compound; symmetry; system; theory; result
YNi2Sb; P63/mmc, hexagonal; -; HSE06; D(E) averaged from about 0.2 eV below to about 0.2 eV above E_F 0.474 states/eV per atom
ordered KBr0.5I0.5; P4/mmm, tetragonal; -; PBEsol+D3; computed E_g^dir 4.282 eV
Ga2AlB2As5; Cm, monoclinic; -0.5% biaxial strain in the (010) plane; vdW-DF-cx; computed E_g 0.49 eV
MgGeSbAs; Ama2, orthorhombic; C2 order with 58% unlike pairs; HSE06; computed E_g 0.00 eV